Formula; Case; Method; C–S nearest-neighbour bond length for charge +1 [angstrom]; C displacement from the ideal lattice site, charge state +1 [angstrom]; C–S nearest-neighbour bond length for charge 0 [angstrom]; C displacement from the ideal lattice site, charge state 0 [angstrom]; C–S nearest-neighbour bond length for charge -1 [angstrom]; C displacement from the ideal lattice site, charge state -1 [angstrom]
stibnite (antimony trisulfide); C replacing Sb (CSb), 4c site, 5-fold coordinated by sulfur, average site–S distance 2.70 Å; r2SCAN+rVV10; 1.71; 1.34; 1.73; 1.26; 1.73; 1.14